DFT results

r²SCAN-D4//ωB97X-D3(BJ) gives the gas-phase dissociative electron attachment e⁻ + Zr(OMe)3(SMe) → Zr(OMe)3 + SMe⁻ (remark: not checked against measurements) a reaction threshold energy from thermochemistry at 0 K of 1.85 eV.
r²SCAN gives the bcc Mo(110) / 7.1 Cl atoms per nm² / bcc Mo(110) junction (listed from the bottom up, close-packed rows parallel) (remark: an idealized interface) a net Bader charge per unit area of the Cl of -5.3 e/nm².
r²SCAN on r²SCAN+rVV10 geometries predicts that a C atom (bonded to 3 H and C) of intact adsorbed EtSH on uncovered (111) face of CoSi2 with a terminal silicon–cobalt–silicon trilayer (adsorption density 0.91 nm⁻²) has a net Bader charge of the carbon atom in the ground state of -0.05 e.
HSE06 on r²SCAN geometries gives a Zn atom (bonded to 4 O at 1.88 to 2.04 Å) in glassy InGaZnO4 (pristine, quenched model 1) (remark: such values missed their lab check; a learned potential made the glass) a ⁶⁷Zn quadrupole coupling C_Q (eQV_zz/h) of -20.2 MHz.
r²SCAN+rVV10//rev-vdW-DF2 gives the reaction N2H4* + Cl* → NH2NH* + HCl* on Ni(111) (remark: the same calculation in rev-vdW-DF2 missed its lab check; probably too high; only an estimate, as no saddle converged) a reaction barrier referenced to the separately adsorbed reactants of 1.44 eV.
HSE06 ΔSCF on r²SCAN+rVV10 geometries gives an I atom (bonded to Si; accepting an H bond from O) of intact adsorbed SiH2I2 on OH-terminated amorphous Al2O3 (7.2 OH nm⁻²) (adsorption density 0.90 nm⁻²) (remark: its lab check passed, but had no case like this; one small patch, and a learned potential made the glass; the surface is metastable, as it has a lower form; partly dissociated, with a bond stretched by over 18%; a bond of the surface opens) an EB(I 3d5/2) (adsorbate-free surface E_vac = 0, calibrated to one experimental line) of 625.47 eV.
r²SCAN+rVV10 gives the etch step (*Si)3Si(CH3) + HF(g) → (*Si)3SiF + CH4(g) (HF replacing CH3) on CH3-Si(111) (every atop Si site bearing one CH3) (1.15 nm² slab model) a newly formed Si–F bond distance in the product state of 1.64 Å.
GGA-PBEsol predicts that the 78.6° [110] (0 0 1)/(-7 7 2) ATGB in RuAl (CsCl structure) (remark: not checked against measurements) has a grain boundary energy per unit area of 1.68 J/m².
r²SCAN predicts that an O atom (bonded to 2 In and 2 Ga; 2.93 Å from the defect) at interstitial H (charge -1; as H on metal; nearest metals Ga at 1.5 Å, Ga at 2.5 Å, In at 2.6 Å, In at 3.0 Å and In at 3.1 Å) in amorphous indium gallium zinc oxide with an atomic ratio of In:Ga:Zn = 2:2:1 (remark: not checked against measurements; a learned potential made the glass; usually not the lowest form at this charge; includes a lasting rearrangement of the glass; without the cell's charged background, about 0.2 eV higher per unit of positive charge; with the core hole its sign may differ) has an O 1s BE shift (initial state only) vs. mean O BE of the defect-free film of 0.35 eV and an initial-state chemical shift of the O 1s XPS binding energy from the same atom's defect-free value of 0.06 eV.
ωB97M-V//ωB97X-D3(BJ) predicts that gaseous NMe (name: methylnitrogen) has a multiplicity of the electronic ground state of 3.
optB88-vdW//rev-vdW-DF2 predicts that SiHN(CH3)2 on Si-terminated NiSi2(111) (remark: the same calculation in rev-vdW-DF2 missed its lab check) has a formation energy referenced to gas-phase CH4, NH3, SiH4 and H2 of 0.72 eV.
r²SCAN molecular dynamics predicts that one impact of a neutral 25 eV Ar atom on amorphous SiO2 with free OH at a surface density of 1.4 groups/nm² (incident along the normal, on a line that passes 0.34 Å from O 0.6 Å below the top and 1.46 Å from Si 1.2 Å below the top, slab at 0 K) (remark: the total energy wasn't well conserved; one trajectory, not a mean; a learned potential made the glass) has a max. recoil energy (target O atoms) of 11.80 eV, a max. recoil energy (target Si atoms) of 1.39 eV and a max. recoil energy (target H atoms) of 0.22 eV.
HISS gives a Ge dangling bond with two Ge back bonds and one O back bond near the Ge(001)/Al2O3 interface after F addition (0.8 Å inside the Ge from interface 1, where its top (001) surface meets Al2O3) (remark: one site in one model; shallow levels aren't counted; a lower structure may be missing; the passivant also bonds to other atoms) a charge state stable for all Fermi levels in the Ge band gap of 0.00 e.
r²SCAN predicts that Ti substituting for W at the (112)[1-10] symmetric tilt grain boundary in C11b WSi2 (substituting on the most compressed W site, one solute atom per 0.82 nm²) (remark: not checked against measurements) has a segregation energy E_seg (zero: solute substituting in bulk WSi2, negative: bound) of -0.09 eV.
r²SCAN-D4/SMD//B3LYP-D4 gives NH2O⁻-induced Ge–Ge cleavage of GeH2(GeH3)-GeH3 in water (cluster model for Ge) (3 more waters included explicitly, 1 mol dm⁻³ etchant, proceeds directly with no adduct) (remark: this method missed its lab check) a complexation free energy at 25 °C (reactant complex minus separated reactants) of 19.4 kJ/mol, a relative free energy of the post-cleavage intermediate carrying a new group on its center (25 °C, sum of isolated reactants set to zero) of 81.2 kJ/mol, a ΔG(separated reactants → TS2) at 25 °C (H transfer) of 111.1 kJ/mol and a relative free energy of the product complex (PC) at 25 °C, with the sum of the isolated reactants set to zero of 41.3 kJ/mol.
ωB97M-V//r²SCAN+rVV10 gives the reaction [C6H13S]* + HfCl4 → Cl* + [C6H13S]HfCl3 at a full inhibitor layer of hexanethiol (bound by HexSH + OH* → C6H13S* + H2O; 4.2 per nm²), less one molecule per cell, on amorphous HfO2 surface with an OH density of 6.7 nm⁻² (slab cell with a surface area of 1.19 nm²) (remark: not checked against measurements; one patch of a glass that a learned potential made; the separated products may be too high) a ΔE_rxn (separated reactants → separated products) of 0.33 eV.
a collision-limit estimate on CCSD(T)//PBE0-D3(BJ) gives the gas-phase reaction Mo(C2H4)(CO)5 → Mo(C2H4)(CO)4 + CO (remark: not checked against measurements) a log10 of an upper bound on the high-pressure rate constant in s⁻¹ at 200 °C of 2.7, a log10 of an upper bound on the high-pressure rate constant in s⁻¹ at 300 °C of 5.4 and a log10 of an upper bound on the high-pressure rate constant in s⁻¹ at 400 °C of 7.3.
r²SCAN predicts that interstitial O2 in amorphous In-Zn-O (In:Zn = 2:1) (charge 0, as a triplet O2 molecule, with O bonded to Zn at 2.20 Å, and O bonded to Zn at 2.22 Å) (remark: a learned potential made the glass) has a r(O–O) of 1.233 Å, a highest local vibrational mode frequency of the defect (harmonic, frozen host) of 1360 cm⁻¹ and a mean atoms-in-molecules (AIM) charge of that oxygen of -0.14 e.
r²SCAN + Boltzmann transport with a constant relaxation time gives polarite (Pd2PbBi) (at the r2SCAN equilibrium geometry, lattice constants ordered b < a < c) (remark: this method missed its lab check on Hall coefficients for a constant mean free path; a component's sign depends on the scattering that is assumed) an ordinary RH at 295 K (H ∥ a, low-field limit, negative if electron-like) of -4.48 ×10⁻¹⁰ m³/C, an ordinary low-field Hall coefficient RH for B ∥ b at 295 K (negative for electrons) of 1.02 ×10⁻¹⁰ m³/C, a normal Hall coefficient at 295 K in a weak magnetic field parallel to c (negative for n-type conduction) of -0.784 ×10⁻¹⁰ m³/C and a direction-averaged ordinary low-field Hall coefficient RH at 295 K (negative for electrons) of -1.42 ×10⁻¹⁰ m³/C.
RPBE//r²SCAN+rVV10 gives the removal of one surface atom as GaF3(g) on GaN(0001) surface precovered with 3/4 ML OH and 1/4 ML H2O atop Ga, with 3.8 HF per nm² then adsorbed (A = 1.05 nm² per surface cell) (remark: not checked against measurements; a rebuilt layer, which a real surface needn't reach; an upper bound; the polar slab has an unscreened field; the starting surface has a lower form) an energy of removal at the most favourable site found, using surface ligands where any are needed of 1.40 eV.
transition-state theory on rev-vdW-DF2//r²SCAN+rVV10 predicts that the reaction MoO2Cl2 → MoO2Cl* + Cl* at a full inhibitor layer of (dimethylamino)trimethylsilane (bound by SiMe3(NMe2) → SiC3H9* + C2H6N*; 1.3 per nm²), less one molecule per cell, on bare C54-TiSi2(001) slab (1.57 nm² slab cell, gas phase at 10 Pa) (remark: not checked against measurements; its electronic state is in doubt; the product can fall back, so it assumes a further step that takes 1 s; the slab has a lower form; with estimated vibrations) has a common logarithm of the net per-site reaction rate in s⁻¹ at 250 °C, competition from other reactions ignored of -3.1, a common logarithm of the net per-site reaction rate in s⁻¹ at 400 °C, competition from other reactions ignored of -2.4 and a common logarithm of the net per-site reaction rate in s⁻¹ at 550 °C, competition from other reactions ignored of -1.9.
GGA-PBEsol gives monoclinic (P21/c) ZrO2 with Lu on 6.25% of the cation sites and compensating vacancies on 1.56% of the O sites (clamped to the polar phase's (001) plane at +2% biaxial strain, in its own lowest orientation, one quasi-random Zr30Lu2O63 cell) (remark: not checked against measurements) a shortest lattice parameter of the pseudocubic cell of 5.161 Å, an intermediate pseudo-cubic cell parameter of 5.162 Å and a largest pseudocubic lattice parameter of 5.366 Å.
PBE0-D3(BJ) on r²SCAN+rVV10 geometries gives one NH3 molecule in low-k organosilicate glass (SiCOH) with a 1:3 CH3:Si ratio (Si30C10O55H30 supercell) (at the bottleneck of one simulation cell, centered 1.25 Å from the nearest atom of the unperturbed glass, shortest guest–host contact H···O 2.10 Å) (remark: not checked against measurements; the glass is a bond-switching model; a lower path may be missing) an activation energy for permeation, from the gas phase to the top of the easiest path through the glass of 0.36 eV and a migration energy Em (deepest site to the peak of the lowest-barrier path across the glass) of 0.77 eV.
r²SCAN+rVV10//rev-vdW-DF2 predicts that the reaction of adsorbed MoCl5 with adsorbed H to give adsorbed MoCl4 and HCl on the Si-terminated hexagonal MoSi2(10-11) surface (remark: the same calculation in rev-vdW-DF2 missed its lab check; the surface itself rearranges; the saddle is only one stage's, and another may be higher; DFT didn't follow the whole path) has a reaction barrier referenced to the separately adsorbed reactants of 1.53 eV.
B2GP-PLYP-D3(BJ)//ωB97X-D3(BJ) gives dissociative electron attachment to gas-phase ScI2 yielding I⁻ and ScI (remark: not checked against measurements; a ground state's spin is unsure) a reaction threshold energy from thermochemistry at 0 K of 0.81 eV.
CCSD(T)//ωB97X-D3(BJ) predicts that the gas-phase dissociative ionization e⁻ + LaMeCl2 → LaMeCl⁺ + Cl + 2 e⁻ (remark: not checked against measurements) has a reaction threshold energy from thermochemistry at 0 K of 10.86 eV.
r²SCAN+rVV10 gives an unsupported (111) nanosheet comprising 5 cationic layers of orthorhombic Pbcn-ZrO2 (Miller indices referred to a 5.0 × 5.6 × 5.2 Å cell, clean surface) (remark: not checked against measurements; the Pbcn crystal isn't quite a minimum; it may have no barrier to the lower form; only metastable) a mean Bader charge of the cations in cation layer 1, counted inward from the surface and averaged over the two faces of 2.64 e, a mean Bader charge of the cations in cation layer 2, counted inward from the surface and averaged over the two faces of 2.69 e and a mean Bader charge of the cations in cation layer 3, counted inward from the surface and averaged over the two faces of 2.69 e.
ωB97X-D3(BJ) predicts that gaseous IrH(CO)3⁻ (doublet, anion of: tricarbonylhydridoiridium) has a lowest Hirshfeld spin population among the carbonyl ligands of 0.14 and a highest Hirshfeld spin population on one carbonyl ligand of 0.34.
transition-state theory on rev-vdW-DF2//r²SCAN+rVV10 predicts that the reaction O-H* + MoCl5 → O-MoCl4* + HCl at a full inhibitor layer of bis(dimethylamino)dimethylsilane (bound by SiMe2(NMe2)2 + H* → SiC4H12N* + C2H7N; 2.0 per nm²), less one molecule per cell, on amorphous TiO2 surface with an OH density of 4.1 nm⁻² (1.46 nm² slab cell, gas phase at 10 Pa) (remark: not checked against measurements; one patch of a glass that a learned potential made; with estimated vibrations) has a common logarithm of the net per-site reaction rate in s⁻¹ at 250 °C, competition from other reactions ignored of 3.0, a common logarithm of the net per-site reaction rate in s⁻¹ at 400 °C, competition from other reactions ignored of 2.2 and a common logarithm of the net per-site reaction rate in s⁻¹ at 550 °C, competition from other reactions ignored of 1.7.
rev-vdW-DF2 gives gaseous AlC9F6H16NO2, the monomer of Al2(C7H10F6NO2)2(Me)4 (C7H10F6NO2 has SMILES COCCNCC([O-])(C(F)(F)F)C(F)(F)F) (from the crystal with space group P21/c, 2 formula units per primitive cell, hypothetical packing copied from the In analogue) a dipole moment μ of 6.65 D and a lowest ω_harm of 29 cm⁻¹.
r²SCAN + harmonic transition-state theory gives oxygen interstitial migration in Hf [#194] (fastest diffusion direction, nearly isotropic, p(H2O) = p(H2) = 1 bar, assuming a dilute solution and no compound formation) (remark: this method missed its lab check on diffusivities; beyond the dilute limit, so only a formal value) a log10 permeability in atoms/(m·s) at 100 °C of 40.2, a log10 permeability in atoms/(m·s) at 400 °C of 31.4 and a log10 permeability in atoms/(m·s) at 800 °C of 27.5.
GGA-PBEsol gives the layered Ruddlesden-Popper perovskite Sr5Ti4O13 ((001) film clamped to the lattice of SrRuO3, space group Cc, the ideal Ruddlesden-Popper cell's axes a ≤ b, single domain at 0 K and fixed strain) (remark: the same calculation in r2SCAN+rVV10 missed its lab check; functionals disagree on whether it's polar; the cell is polar, so this may be a frozen ferroelectric's response; its symmetry isn't settled) a lowest eigenvalue of ε(0) of 48.3, an intermediate principal static dielectric constant of 281 and a maximum principal static relative permittivity of 464.